Calculated properties

1. wurtzite GaN (P63mc), Li on Ga's site next to interstitial H, charge 0, spin 1/2, about Cs symmetry, nucleus: Ga with 4 N at 1.94 to 1.95 Å, 3.53 Å from the atom with the most spin: PBEsol on HSE06 geometries (remark: the isotropic part lacks core polarization) A_iso(⁶⁹Ga) -15.2 MHz, dipolar hyperfine coupling T(⁶⁹Ga) (A∥ = A_iso + 2T) 0.56 MHz
2. SiH(CH3)3 adsorbed on Mo(110) precovered with 5.3 I per nm², 1.12 nm² cell: rev-vdW-DF2 (remark: this method missed its lab check on clean surfaces) chemisorption or physisorption energy (negative if bound) -0.32 eV
3. gaseous MnEt(CO)5, name: pentacarbonyl(ethyl)manganese: binary-encounter-Bethe (BEB) theory on Hartree-Fock orbitals with an ωB97M-V threshold (remark: not checked against measurements; its ionization threshold is unsure) electron collisional ionisation rate coefficient in a Maxwellian plasma with kT_e = 2 eV 5e-16 m³/s, electron collisional ionisation rate coefficient in a Maxwellian plasma with kT_e = 3 eV 3.4e-15 m³/s, electron collisional ionisation rate coefficient in a Maxwellian plasma with kT_e = 5 eV 2.1e-14 m³/s, electron collisional ionisation rate coefficient in a Maxwellian plasma with kT_e = 10 eV 1.2e-13 m³/s
4. the gas-phase dissociative electron attachment e⁻ + FeCpEt(CO)2 → FeCp(CO)2⁻ + C2H5: ωB97M-V//ωB97X-D3(BJ) (remark: not checked against measurements; the double hybrid and the other functionals disagree) E_th (thermochemical, 0 K) 0.65 eV
5. (111) face of bare nickel, ordered monolayer of the thiol C11H25NS (R-SH → RS* + ½ H2, R = 11-aminoundecyl), 4.81 molecules per nm², 1 per cell: rev-vdW-DF2 (remark: this kind of calculation missed its lab check; such changes were mostly too negative) work-function modification Δϕ due to the coating -2.39 eV
6. amorphous In-Ga-Zn oxide (In:Ga:Zn = 1:1:2), Ga atom (neighbours O at 1.82, 1.82, 1.86 and 1.88 Å; nearest metal In at 2.95 Å), defect-free, quenched sample 7: r2SCAN ΔSCF (remark: not checked against measurements; a learned potential made the glass) ΔE_B(Ga 2p) with respect to the pristine-film Ga average -0.13 eV
7. reaction RuO(chd)* → Ru(chd)* + O* on Ru(10-15) precovered with 11.8 O per nm², 1.35 nm² cell, chd: 1,3-cyclohexadiene: rev-vdW-DF2 (remark: this method missed its lab check on clean surfaces' barriers; the layer rearranges into a higher form than its reference, and a lower one may exist; the search may have missed a lower arrangement of the layer; it binds differently on the clean surface) coverage-induced shift of the transition-state energy from its clean-surface value, both relative to the gas phase 2.65 eV
8. ferroelectric orthorhombic hafnium(IV) oxide, N_O–N_O pair, charge +1, spin 1/2, on the O site with 3 Hf at a mean 2.10 Å and the O site with 3 Hf at a mean 2.10 Å, about C1 symmetry: hybrid DFT (HSE06) (remark: the electron may be partly the host's own) sum of Hf atomic spin populations 0.07 electrons, sum of N atomic spin populations 0.85 electrons, sum of O atomic spin populations 0.08 electrons
9. non-crystalline Ga₂O₃, O atom (bonded to 3 Ga; 2.61 Å from the defect) at an O vacancy with one H 2.9 Å away (charge -1; as H on metal; the missing O was bonded to 3 Ga; the metals nearest to the vacant site are Ga at 1.3 Å, Ga at 1.6 Å, Ga at 2.6 Å, Ga at 3.5 Å and Ga at 3.5 Å): DFT (r2SCAN) (remark: not checked against measurements; a learned potential made the glass; metals trap two of the electrons; without the cell's charged background, about 0.2 eV higher per unit of positive charge; with the core hole its sign may differ) ΔE_B(O 1s, initial state) with respect to the pristine-film O average -0.14 eV, O 1s binding energy shift without final-state effects, relative to the same atom in the absence of the defect -0.16 eV
10. nickel disilicide (Fm3̄m, No. 225), Cd in solid solution, rich limits set by the pure elements or spontaneous vacancies, ignoring other compounds: RPBE on r2SCAN geometries (remark: the same calculation in r2SCAN missed its lab check; this route is in doubt) activation energy for Si-vacancy-mediated diffusion at equilibrium under Ni-rich conditions, referenced to the most stable site 1.35 eV, equilibrium activation energy for diffusion by the Si vacancy mechanism, relative to its most stable site (Si-rich limit) 1.82 eV
11. amorphous In2O3, In atom (bonded to 5 O; 2.88 Å from the defect) at interstitial H (charge -1; as H on metal; nearest metals In at 1.9 Å, In at 2.7 Å, In at 2.9 Å, In at 3.1 Å and In at 3.2 Å): DFT (r2SCAN) (remark: such values missed their lab check, which had only other elements; a learned potential made the glass; usually not the lowest form at this charge) indium-115 quadrupolar coupling C_Q -206 MHz, quadrupolar asymmetry 0.66
12. product complex of the gas-phase reaction Ti(N(CH3)2)4 + Si(NH2)4 → Ti(N(CH3)2)3(NH2) + Si(NH2)3(N(CH3)2), singlet; second reactant: a molecular model of an amino group; surface modeled: silicon nitride: r2SCAN-D4//ωB97X-D3(BJ) (remark: not checked against measurements) H_rel (298 K, separated reactants as zero) -15.9 kJ mol⁻¹
13. MgF₂(110) facet, reaction Mg(dmae)* + F* + Hdmae(g) → Mg(dmae)2* + HF(g) (dmae = 2-dimethylaminoethoxide) at a top Mg atom (originally bonded to 5 F), 1.58 nm² cell: rev-vdW-DF2//r2SCAN+rVV10 (remark: not checked against measurements; a state may be metastable) ΔE_uptake of the ligand 0.32 eV
14. amorphous Ga-Zn oxide (Ga:Zn = 1:2), O atom (bonded to 1 Ga and 2 Zn; 3.57 Å from the defect) at an O vacancy (charge +2; the missing O was bonded to 1 Ga and 2 Zn; nearest metals Ga at 1.9 Å, Zn at 2.6 Å, Zn at 3.0 Å, Ga at 3.0 Å and Zn at 3.6 Å): HSE06 on r2SCAN geometries (remark: such values missed their lab check; a learned potential made the glass) C_Q (e²qQ/h) of ¹⁷O 3.39 MHz
15. gaseous GeEt2Cl2, name: dichlorodiethylgermane: CCSD(T)//ωB97X-D3(BJ) (remark: not checked against measurements) vertical ionisation energy (VIE) 10.27 eV, adiabatic ionization energy 9.57 eV, adiabatic electron affinity 0.58 eV, anion vertical detachment energy 2.62 eV
16. amorphous In-Ga oxide (In:Ga = 2:1), O atom (bonded to 3 In and 1 Ga; 2.79 Å from the defect) at an O vacancy holding two H (charge 0; as two H on metals; the missing O was bonded to 2 In and 1 Ga; nearest metals Ga at 1.9 Å, In at 2.0 Å, In at 2.1 Å, In at 3.4 Å and In at 3.8 Å): DFT (r2SCAN) (remark: not checked against measurements; a learned potential made the glass; the structure isn't a minimum in HSE06; includes a lasting rearrangement of the glass; with the core hole its sign may differ) ΔE_B(O 1s, initial state) with respect to the pristine-film O average 0.12 eV, O 1s binding energy shift without final-state effects, relative to the same atom in the absence of the defect 0.15 eV
17. lone S adatom on bare wurtzite ZnO(101̄0): DFT-PBEsol (remark: not checked against measurements) E_ad, free-atom reference (negative for exothermic adsorption) -2.701 eV
18. non-crystalline In–Ga–Zn oxide with [In]:[Ga]:[Zn] = 2:1:3, O atom (bonded to 1 In, 1 Ga and 2 Zn; 3.12 Å from the defect) at an O vacancy holding one H (charge -1; as H on metal; the missing O was bonded to 2 In and 2 Zn; nearest metals In at 2.2 Å, In at 2.3 Å, Zn at 2.4 Å, Ga at 2.9 Å and Zn at 3.0 Å): DFT (r2SCAN) (remark: such values missed their lab check; a learned potential made the glass; it may ionize in a larger cell; metals trap two of the electrons, and in HSE06 such forms are almost never as stable as charge +1) C_Q (e²qQ/h) of ¹⁷O 3.10 MHz, quadrupolar asymmetry 0.25
19. α-cristobalite SiO2(101) with 4.9 single silanols per nm², band of the O-H stretch of weakly hydrogen-bonded OH bonded to Si (3 modes per cell) at the reacting site after the step O-SiMe3* + SiCl4 → O-SiCl3* + SiMe3Cl (earlier: SiMe3(NMe2) binds at O-H and loses NMe2 as HNMe2), 1.6 nm² cell: HSE06-D3(BJ) (remark: such values missed their lab check in r2SCAN+rVV10; the product may have lower forms) harmonic freq. (intensity-weighted avg.) 3835 1/cm
20. gas-phase dissociative electron attachment e⁻ + ScCp2Br → ScCp2⁻ + Br: B2GP-PLYP-D3(BJ)//ωB97X-D3(BJ) (remark: not checked against measurements; a ground state's spin is unsure) E_th (thermochemical, 0 K) 4.62 eV
21. the reaction CH2OH* → CH2* + OH* on Si-terminated HfSi(210) (axes b < c < a): rev-vdW-DF2 C-O bond length in the transition state (breaking bond) 1.93 Å, ν‡ (magnitude of the imaginary frequency, fixed slab) 408 1/cm, net Bader charge of the adsorbate at the transition state -0.79 e, change in forward activation energy on including zero-point energy -0.11 eV
22. rock-salt magnesium monoxide, Cuᵢ, charge +2, 1 unpaired electron, no free-carrier scattering, 1e20 defects/cm³, 300 K, relaxation-time approximation: PBEsol (partly with r2SCAN force constants) + T-matrix and Boltzmann transport (remark: the same calculation in r2SCAN missed its lab check on dopants that give free carriers; the defect's scattering is probably a little low; leaves out scattering by the defect's spin or reorientation; may not be converged in the phonon mesh; rough, as an atom is too loosely held to be harmonic; sensitive to a small gap between the defect's levels) frequency below which phonons contribute 50% of κ_L 6.6 THz, phonon mean free path at 50% cumulative thermal conductivity 17 nm
23. Pt(111)-(2×2)-O, with O at 0.25 ML in fcc hollows, etch step *Pt + *OH + HCl(g) → *Pt-Cl + H2O(g) (HCl turning OH into H2O; once the site has reacted with 1 HCl), 1.07 nm² cell: rev-vdW-DF2//r2SCAN+rVV10 (remark: not checked against measurements; its electronic state is in doubt) initial-state adsorption energy E_ads (negative values indicate binding) -0.31 eV, ΔE_rxn (separated reactants → separated products) -0.97 eV, lowest reaction energy found among the sites, separated reactants to separated products -1.00 eV, ΔE_rxn (separated reactants → adsorbed products, before desorption) -1.68 eV, reaction energy of the product desorption step 0.71 eV
24. β-Si₃N₄(0001) functionalized with 6.0 NH₂ and 6.0 NH per nm² and then modified by adding 0.7 HCl per nm², recoil ejection of Si(NH3) from the surface, kick along the outward normal to the group Si(NH3) as a whole, which has 3 Si-N bonds to the surface and whose Si lies 2.70 Å below the highest atom, 1.50 nm² cell at 0 K, one trajectory after a recoil of 33.18 eV, the departing fragment being the kicked atoms with any ligands that hung on them, less any that have broken away: r2SCAN molecular dynamics kinetic energy of the departing fragment along the surface normal at t = 4.5 fs 30.62 eV, kinetic energy of the departing fragment along the surface normal at t = 9 fs 26.04 eV, kinetic energy of the departing fragment along the surface normal at t = 14.26 fs 21.31 eV, kinetic energy of the departing fragment along the surface normal at t = 19.35 fs 18.41 eV, kinetic energy of the departing fragment along the surface normal at t = 25.39 fs 16.39 eV, kinetic energy of the departing fragment along the surface normal at t = 31.32 fs 14.55 eV
25. forward step from cyclo[CCH₂CHCHCHCHCH₂CH]* to cyclo[CCCH₂CHCHCHCHCH₂]* + H* on the Al/Cu-terminated (101) surface of θ-CuAl₂: r2SCAN+rVV10//rev-vdW-DF2 (remark: the same calculation in rev-vdW-DF2 missed its lab check; the surface itself rearranges) intrinsic activation energy of the surface step, from the adsorbed reactant 1.44 eV
26. amorphous SnO2, one H2 molecule, at one cell's lowest site, centred 2.42 Å from the nearest atom of the undisturbed glass, closest contact H to O 2.08 Å, at rest: r2SCAN+rVV10 (remark: a learned potential made the glass; for the intact gas, which may also react with the glass) highest harmonic normal-mode frequency of the gas species with the glass network fixed 4220 1/cm, 2nd highest harmonic eigenfrequency of the guest with the glass immobilised 640 1/cm, 3rd highest harmonic eigenfrequency of the guest with the glass immobilised 570 1/cm, 4th highest harmonic frequency from the guest-only partial Hessian 390 1/cm, 5th highest harmonic frequency from the guest-only partial Hessian 320 1/cm, 6th highest harmonic frequency from the guest-only partial Hessian 230 1/cm
27. I loss from adsorbed CH₃CH₂I to give C₂H₅* and I* on Rh(111) after preadsorption of 1.9 C5H5 per nm², 1.57 nm² cell: harmonic transition-state theory on optB88-vdW//rev-vdW-DF2 (remark: the same calculation in rev-vdW-DF2 missed its lab check on clean surfaces' barriers; any barrier to entering the layer is left out) log10 of the reactive sticking coefficient at 300 °C, neglecting site blocking by the layer 0.0
28. a-InZnO (In:Zn = 2:1), O atom (bonded to 3 In at 2.07 to 2.09 Å), defect-free, quenched sample 7: r2SCAN with semicore states (remark: such values missed their lab check; a learned potential made the glass) C_Q (e²qQ/h) of ¹⁷O 4.35 MHz
29. aqueous conversion of [Zr(C3H2O4)(OH)(H2O)4]⁺ (distorted pentagonal bipyramidal, singlet, ligand bound by 2 carboxyl O) to [Zr(C3H2O4)(OH)(H2O)5]⁺ (dodecahedral, singlet, ligand bound by 2 carboxyl O), balanced by liquid water; ligand, in any protonation state: malonate: PBE0-D3(BJ)/SMD//B3LYP-D4 with no outer waters (remark: not checked against measurements) ΔG° at 25 °C 22.3 kJ mol⁻¹
30. amorphous In-Ga oxide (In:Ga = 1:1), O atom (bonded to 1 In and 2 Ga at 1.83 to 2.24 Å) (the lower in coupling of 2 such), defect-free, quenched sample 7: r2SCAN with semicore states (remark: such values missed their lab check; a learned potential made the glass) C_Q (e²qQ/h) of ¹⁷O 3.74 MHz
31. InCl₃⁻ + CO dissociation channel of gas-phase InCl₃(CO)⁻ (a loose complex of fragments): ωB97M-V//ωB97X-D3(BJ) (remark: not checked against measurements) 0 K dissociation energy 0.05 eV
32. rock salt GaN with P on 4.17% of the anion sites, stress-free, Ga48P2N46 cell: r2SCAN+rVV10 (remark: not checked against measurements) unit-cell dimension a 4.368 Å